Calculated properties

compound & case & method & remark & result \\
\hline
hydrogen-terminated silicon (110) with one Si-H bond per top-layer atom & etch step (*Si)(*SiH)2SiF + HF(g) + NH3(g) → (*Si)(*SiH)SiF2 + *SiH2 + NH3(g) (HF breaking the Si-Si chain bond, with NH3 as the proton's relay), supercell cross-section 1.25 nm² & rev-vdW-DF2//r²SCAN+rVV10 & r2SCAN+rVV10 missed its lab check on barriers & activation energy from the adsorbed state 1.35 eV; saddle-point energy relative to the separated-reactant asymptote 0.39 eV; backward barrier from the surface-bound products 0.98 eV \\
α-cristobalite SiO2(101) surface with a single-silanol density of 4.9 nm⁻² & reaction O-Zr(C5H5)(NMe2)2* → O-Zr(C5H5)(NMeCH2)* + HNMe2 (hydrogen transfer between ligands; following O-H* + ZrCp(NMe2)3 → O-Zr(C5H5)(NMe2)2* + HNMe2; the grafted Zr is bonded to one O of the surface), periodic surface cell, 1.63 nm² & ωB97M-V//r²SCAN+rVV10 & not checked against measurements & activation energy 1.63 eV; backward barrier from the adsorbed products 1.01 eV \\